compound	space group	system	functional	remark	E_form [eV]
In₂Al₂AsSb₃	Pm, monoclinic	V_{Al} (q = 0) (site 1 of 4), 32-atom supercell, referenced to the pure elements	DFT-r2SCAN	doubtful	2.64